DFT results

Calculations on a neutral N antisite on the C site (N_C) in monoclinic Hf4CN3 [C2/m, no. 12] (calculated in a cell of 48 atoms) with DFT-r2SCAN yield a mean outward shift of the defect site's first shell of neighbours of 0.020 Å and a largest shift of a host atom of 0.027 Å.
With TM, we obtain for rhombohedral Co2PdNi2 [R3m, no. 160] a density of states within about 0.4 eV of the Fermi level of 1.121 states/eV per atom, a spin polarisation near the Fermi level of -69.06 % and a largest spin moment on one atom of 1.831 μB.